Compound, Space group, Method, Remark, E_form [eV/atom]
ZrPt₂, #71, DFT (PBEsol), -, -0.99
PbSn₄O₉, #5, r2SCAN+rVV10, -, -1.65
Ba₂SrInO, #123, DFT (LDA), -, -1.56
Mg₂LaSbO₆, #146, SevenNet-0 (machine-learned potential), -, -2.49
Cs₂SnCl₂At₂, #139, hybrid DFT (HSE06), -, -1.53
Ba4Ga, I4/m, DFT (r2SCAN), -, -0.21
Ba₂IrRhTa₂F₂, #115, vdW-DF-cx, doubtful: it includes the strain energy of another functional's geometry, -1.18
Mg₂Zn₅S₅Se₂, #8, PET-OMat-S (machine-learned potential), -, -0.95